Computed values

With RPBE//rev-vdW-DF2, we obtain for the reaction SiF(CH3)3* → Si(CH3)3* + F* on W(110) an energy of the transition state relative to the gas-phase reactant of 1.27 eV. Calculations on H2 adsorbed on Pt(111) with optB88-vdW//rev-vdW-DF2 (remark: the same calculation in rev-vdW-DF2 missed its lab check) yield an adsorption energy (negative if bound) of -0.07 eV. With HSE06 hybrid DFT, we obtain for wurtzite GaN with Fe on 25% of the cation sites (stress-free, one quasi-random Ga36Fe12N48 cell) (remark: this method missed its lab check; an electronic state is unsure) a calculated band gap (counting any defect levels) of 1.84 eV. Calculations on interstitial carbon (C_i) in β-Ga2O3 [C2/m] (charge state +4) with r2SCAN meta-GGA (remark: such values missed their lab check) yield an initial-state O 1s binding-energy shift from the perfect crystal (one atom 3.4 Å from the defect's centre, the higher in value of 2 sorts there) of 1.65 eV and an initial-state O 1s binding-energy shift from the perfect crystal (one atom 3.8 Å from the defect's centre) of 1.85 eV. Calculations on titanium substituting for hafnium (TiHf) in monoclinic HfO2 [P21/c] with r2SCAN meta-GGA yield a Bader charge of the Ti atom (defect charge 0) of 2.35 e, a Bader charge of the Ti atom (defect charge -1) of 2.05 e and a Bader charge of the Ti atom (defect charge -2) of 1.69 e. Calculations on the reaction Zr-O + HF → Zr-F + H-O of one molecule with one Zr-O bond in Zr2Al2O7 (amorphous) (one site selected for a low-lying product, d(Zr–O) = 2.22 Å, ∠Zr–O–Zr = 87° and 104° involving this bond, attacked Zr with 7 O neighbors, leaving O with 3 Zr) with r²SCAN on r²SCAN+rVV10 geometries (remark: the same calculation in r2SCAN+rVV10 missed its lab check on reaction energies; a learned potential made the glass; other bonds change too; the search is unsure in glasses with a metal; the molecule splits at another bond first) yield a reaction energy (from the free gas and the empty glass, negative if favourable) of -1.32 eV. Calculations on an In atom (bonded to 6 O; 2.48 Å from the defect) at interstitial H (charge +1; as a hydroxyl; nearest metals Zn at 2.2 Å, Zn at 2.4 Å, In at 2.5 Å, Ga at 2.7 Å and Ga at 2.8 Å) in a-InGaZnO4 with r2SCAN meta-GGA (remark: not checked against measurements; a learned potential made the glass; without the cell's charged background, about 0.2 eV higher per unit of positive charge; with the core hole its sign may differ) yield an initial-state In 1s binding-energy shift (relative to its element's mean in the defect-free film) of -0.24 eV and an initial-state In 1s binding-energy shift (relative to the same atom without the defect) of -0.27 eV. Calculations on the PH adsorbate on Ru(0001) with rev-vdW-DF2 yield a net Bader charge on the adsorbate of -0.12 e, a work function change on adsorption (one adsorbate per 1.02 nm²) of -0.25 eV and a highest harmonic wavenumber of the adsorbate of 2249 cm-1.